Computed values

r2SCAN run on Ca3ZnO4 (P4/mmm) finished: elastic tensor component C11 = 221 GPa, elastic tensor component C12 = 67.9 GPa, elastic tensor component C13 = 72.0 GPa, elastic tensor component C33 = 243 GPa, elastic tensor component C44 = 78.7 GPa, elastic tensor component C66 = 82.0 GPa
r2SCAN run on Fe3Ir8 (C2/m) (remark: metallic, and in good metals electrons carry most of the heat) finished: Pugh's ratio B/G = 1.85, longitudinal speed of sound = 5.27 km s⁻¹, v_t = 2.95 km s⁻¹, average elastic wave velocity v_m = 3.28 km s⁻¹, Debye characteristic temperature = 408 K, glass limit of κ_lat = 1.1 W m⁻¹ K⁻¹
HSE06 run on TcC3O3Cl (I-43m) finished: calculated minimum vertical gap between the valence and conduction bands = 4.24 eV, calculated energy gap including spin-orbit interaction = 4.20 eV
r2SCAN run on NbRhPdCu (I-4m2) finished: bulk resistivity times mean free path along the axis where the product is largest = 13.9 ×10⁻¹⁶ Ω m²
r2SCAN run on NdCoGa (Pnma) finished: V_zz(Co) = 2.50 ×10²¹ V/m², η of the EFG at Co = 0.25, absolute value of the nuclear quadrupole coupling constant of cobalt = 25.4 MHz, highest pure quadrupole resonance frequency of cobalt = 5.41 MHz, V_zz(Ga) = -4.22 ×10²¹ V/m², η of the EFG at Ga = 0.91
r2SCAN run on TlBeF3 (Pnma) finished: density of states effective mass for electrons = 1.1 m₀, electron effective density of states (Nc) at 300 K = 2.8e+19 cm^-3, energy separation to the next conduction band = 0.00 eV, hole eff. mass = 5.5 m₀, hole DOS mass m_dh = 17 m₀, effective valence band density of states (300 K) = 1.8e+21 cm^-3
r2SCAN run on MgZr5Al3 (P63/mcm) finished: absolute value of the nuclear quadrupole coupling constant of aluminum = 4.58 MHz, highest pure quadrupole resonance frequency of aluminum = 1.33 MHz
r2SCAN run on Sr5InAl5 (P-6m2) finished: ε_2^inter(0.5 eV) = 50, ε_2^inter(0.75 eV) = 31, ε_2^inter(1 eV) = 34, ε_2^inter(1.25 eV) = 24, ε_2^inter(1.5 eV) = 20, ε_2^inter(2 eV) = 17
r2SCAN run on Sr3Zn3Si (C2/m) finished: 4d-projected local density of states at the Fermi level per eV per strontium atom = 0.79, 3d-projected local density of states at the Fermi level per eV per zinc atom = 0.008, 3p-projected local density of states at the Fermi level per eV per silicon atom = 0.39
r²SCAN+rVV10 run on Tl2SrPuS4 (P2/m) finished: effective mass of holes along c* = 0.42 m₀, m_h* along b = 0.77 m₀, hole mass along the a-axis = 1.5 m₀
r²SCAN+rVV10 run on YMgSb2 (P4/nmm) finished: Pugh's ratio B/G = 1.73, longitudinal speed of sound = 4.26 km s⁻¹, v_t = 2.43 km s⁻¹, average elastic wave velocity v_m = 2.70 km s⁻¹, Debye characteristic temperature = 273 K, glass limit of κ_lat = 0.58 W m⁻¹ K⁻¹
r2SCAN run on Au5SiSb (P4/mmm) finished: Au 5d orbital occupancy per atom = 9.7, E_F-referenced center of mass of the occupied Au 5d partial DOS = -4.88 eV, Si 3p orbital occupancy per atom = 3.1, E_F-referenced center of mass of the occupied Si 3p partial DOS = -4.90 eV, Sb 5s orbital occupancy per atom = 1.9, E_F-referenced center of mass of the occupied Sb 5s partial DOS = -9.27 eV